single Mo adatom at an A step (with a square microfacet) of Pt(111) by RPBE (remark: the same calculation in r2SCAN+rVV10 missed its lab check on metal adatoms; the adatom is metastable, as it's lower once it enters or rearranges the surface; functionals disagree on its spin) => step-foot adsorption energy, E_ads = E(slab+atom) − E(slab) − E(atom) -5.339 eV
bare anatase TiO2(101), C atom (bonded to H, C and S; one of 2 alike) of intact adsorbed thiophene, coverage 0.86 per nm² by r²SCAN ΔSCF on r²SCAN+rVV10 geometries (remark: not checked against measurements) => core-level C 1s binding-energy shift (relative to C bonded to H, C and S in gaseous thiophene) -0.49 eV, initial-state part of the C 1s shift (relative to C bonded to H, C and S in gaseous thiophene) 0.70 eV, final-state (screening) part of the C 1s shift (relative to C bonded to H, C and S in gaseous thiophene) -1.19 eV
amorphous Ga-Zn oxide (Ga:Zn = 1:5), O atom (bonded to 4 Zn; 3.00 Å from the defect) at an O vacancy (charge 0; the missing O was bonded to 4 Zn; nearest metals Zn at 1.5 Å, Zn at 1.8 Å, Zn at 1.9 Å, Zn at 2.5 Å and Zn at 3.3 Å) by HSE06 on r²SCAN geometries (remark: such values missed their lab check; a learned potential made the glass) => electric quadrupole coupling constant C_Q of the O-17 nucleus -2.17 MHz
elementary step cyclo[CCHCH2CHCHCHCHCH]* → cyclo[CCCH2CHCHCHCHCH]* + H* on the Al/Cu-terminated θ-CuAl2(101) surface by harmonic transition-state theory on RPBE//rev-vdW-DF2 => log10 of the forward rate coefficient in s⁻¹ at 200 °C 3.9, log10 of the forward rate coefficient in s⁻¹ at 300 °C 5.5, log10 of the forward rate coefficient in s⁻¹ at 400 °C 6.7, log10 of the reverse rate coefficient in s⁻¹ per surface site at 300 °C, for unit coverages of the reacting species 4.9
ordered Hf0.5Zr0.5O2 (Pc), hydrogen–magnesium defect pair (H_i–Mg_Hf), net spin moment: 0 μB for charge +1, 1 μB for charge 0 by DFT-r2SCAN (remark: one charge is never the lowest (negative U); this method missed its lab check) => charge-state transition level (+/0) referenced to the VBM 0.64 eV, charge-state transition level (+/0) under the CBM 3.83 eV
N in an interstitial site of the Σ3 (111)[1-10] symmetrical tilt boundary in CsCl-structured IrAl, minimum-energy interstitial configuration, one solute per 0.62 nm² by DFT-r2SCAN (remark: not checked against measurements) => segregation energy from the IrAl lattice interior, interstitial reference site (negative = stable segregation) -2.29 eV
Nb (Im-3m), manganese substitutional (MnNb) by PBEsol on r²SCAN geometries (remark: not checked against measurements) => Mn defect formation energy (reference: elemental bulk Mn) 0.34 eV
MoP (P-6m2), F trapped at a vacancy of Mo, F with 2 Mo and 4 P neighbors, incl. Mo vacancy formation, μ_F from HF with H2 as product, μ_Mo from pure Mo by PBEsol on rescaled r²SCAN geometries (remark: not checked against measurements) => E_sol (no ZPE) 4.16 eV, E_sol incl. r2SCAN ZPE 4.11 eV
CH2CHCH on the Ni-terminated (100) surface of δ-Ni2Si (axes b < a < c) bearing 11.5 Si atoms per nm², A = 1.05 nm² by RPBE//rev-vdW-DF2 (remark: the same calculation in rev-vdW-DF2 missed its lab check on clean surfaces; the surface itself rearranges) => E_f (vs. CH4(g), H2(g)) 3.15 eV, ΔE_ads relative to the clean surface (positive = weaker adsorption) -0.70 eV
the third transition state in the aqueous oxidation of the Si-Si bond of Si(OH)3-Si(SiH3)(GeH3)2 (a cluster model of SiGe) by peracetic acid, 3 further explicit waters, etchant at 1 mol/L, multistep oxidation; at this point: Si-O forms, Si-Si breaks, O-O breaks and H transfer by B3LYP-D4/C-PCM => distance between the central Si and the leaving Si 2.426 angstrom, imag. freq. (abs. value) 424 cm⁻¹
amorphous In-Zn oxide (In:Zn = 1:2), Zn atom (neighbours O at 1.88, 1.98 and 2.01 Å; H at 1.68 Å; nearest metal Zn at 2.88 Å; 1.68 Å from the defect) at an O vacancy with two H 4.1 and 4.2 Å away (charge 0; as two H on metals; the missing O was bonded to 4 In; the metals nearest to the vacant site are In at 2.3 Å, In at 2.6 Å, In at 2.6 Å, In at 2.8 Å and Zn at 3.0 Å) by LAK on r²SCAN geometries (remark: such values missed their lab check; a learned potential made the glass) => ⁶⁷Zn NMR quadrupolar coupling parameter C_Q 14.5 MHz, EFG asymmetry parameter η 0.65
Al(CH3CH(CH2)CH3)(N(CH3)2) adsorbed on Al-terminated D023-ZrAl3(110) by rev-vdW-DF2 (remark: this method missed its lab check) => E_f (vs. Al(s), CH4(g), NH3(g), H2(g)) 2.25 eV
INT1 for aqueous H3PO4/H3O⁺-mediated Si–N cleavage in Si(CH3)(NH2)2–NHSiH3 (SiCN cluster model), 3 further explicit waters, etchant at 1 mol/L, its parts already together, associative path; at this point: adduct by ωB97M-V/SMD//B3LYP-D4 => Wiberg bond index (WBI) for the Si-N bond to the departing group 0.82, net atomic charge of the silicon centre from intrinsic atomic orbitals 1.67 e, intrinsic atomic orbital (IAO) charge of the departing nitrogen -1.17 e, Si-O Wiberg bond order (new bond) 0.61
Si dangling bond with one Ge and two O back-bonds close to the interface between a SiO2 overlayer and Ge(001), 1.1 Å into the amorphous SiO2 from interface 2, total charge 0, reaction: Si• + HF → Si-F + H by DFT-HSE06 (remark: one path at one site in one model; not checked against measurements) => reaction energy referenced to isolated reactants, with the products fully separated -0.48 eV
Ge_Si defect 2.6 Å beneath the Si/Ti-terminated (0001) surface of Ti5Si3 by r²SCAN+rVV10 on rescaled rev-vdW-DF2 geometries (remark: the same calculation in rev-vdW-DF2 missed its lab check on pure metals; the slab may have a lower magnetic state; reference state: run without spin, though it may be magnetic) => energy change on moving the impurity to this site from an equivalent site 5.1 Å below the surface 0.01 eV
monoclinic HfO2 (P21/c), Ti on Hf's site next to a vacancy of O, on the O site with 3 Hf neighbours at a mean 2.08 Å, net spin 0 μB at charge +2 and 1 μB at charge +1 by DFT-r2SCAN (remark: the host also self-traps holes; such energies were too low in their lab check) => vertical emission energy for radiative hole capture at charge state +1 1.61 eV, optical ionization energy (vertical) for hole detrapping from charge +2 3.44 eV
α-Ga2O3 (R-3c) with Hf at 6.25% of the Ga positions and a dopant density of 2.6 × 10²¹ /cm³, periodic charge-neutral doping, pristine r2SCAN lattice constants, SOC not included by TASK on r²SCAN geometries (remark: not checked against measurements) => Fermi energy EF above the conduction-band minimum (CBM) 1.609 eV
oxygen in-diffusion at the stepped Rh(211) surface, 9.9 O/nm² adlayer (7/cell), weakest-bound atom, subsurface ≤ 2.15 Å deep → 2.15–4.3 Å deep, most stable site of each range, rest on the surface by rev-vdW-DF2 (remark: not checked against measurements; metastable, as a structure with another adatom moved lies lower; a whole plane shifted sideways, so it may depend on the slab's size; a lower route may have been missed; not the effective barrier, as the route passes a lower minimum that would trap the atom) => saddle-point energy relative to the initial site, ZPE not included 2.07 eV
Ru2Al3 (I4/mmm), free-standing 0.65 nm thick (110) film, 3-layer slab by PBEsol on rescaled r²SCAN geometries (remark: this method missed its lab check on elements' work functions) => workfunction ϕ 4.63 eV
HF(ads) → F(ads) + H(ads) on Al3Ta(110) (Al termination) with 17.2 F nm⁻² preadsorbed, A = 1.4 nm² by RPBE//rev-vdW-DF2 (remark: the surface itself rearranges; the layer rearranges into a lower form than its reference; the layer has a lower arrangement that the search missed; counts from the reactant's rearranged layer; the top may be too high, as its layer is in a higher form than the reactant's; may include a further rebuilding of the surface; the layer is metastable) => transition-state energy relative to the adsorbed reactant 1.72 eV, reverse activation barrier from the separately adsorbed products 2.42 eV
gas-phase abstraction Cu(N,N'-diisopropylacetamidinate) + NH2 → Cu(CH3CH(CH2)NC(CH3)NCH(CH3)CH3) + NH3, iPr-amd: N,N'-diisopropylacetamidinate by ωB97M-V//ωB97X-D3(BJ) (remark: this method missed its lab check on activation energies; the saddle lies below the separated products) => Δ‡H at 298 K (doublet PES, referenced to separated reactants) -50.3 kJ/mol
HfC (Fm-3m), Co on C's site, rich limits set by the pure elements or spontaneous vacancies, ignoring other compounds by DFT-r2SCAN (remark: not checked against measurements) => solution energy of Co under Hf-rich conditions, relative to bulk Co 3.64 eV, solution energy of Co under C-rich conditions, relative to bulk Co 5.08 eV
Si2N2O/Si(001), Si atom (bonded to 2 O at 1.59 to 1.60 Å and 2 N at 1.65 to 1.83 Å; 2.8 Å from the defect's centre; 3.9 Å into the amorphous Si2N2O from the interface) at an O vacancy (charge +2; 2.8 Å into the amorphous Si2N2O from the interface) in a stack by DFT-HSE06 (remark: one small model of the interface) => IAO-derived net atomic charge q(Si) in the ground state 1.67 e
bare NiSi(010), in the setting Pnma, whose b is the shortest axis, surface Ni atom (bonded to 4 Si, and to Cl of the adsorbate; 0.1 Å above the adsorbate-free surface's top heavy atom) beside intact adsorbed SiCl2, coverage 0.89 per nm² by RPBE ΔSCF on r²SCAN+rVV10 geometries (remark: its lab check passed, but had no case like this; the thin slab distorts; the surface is metastable, as it has a lower form; at best metastable, as a reacted form is lower) => Ni 2p3/2 binding energy shift relative to the substrate peak -0.89 eV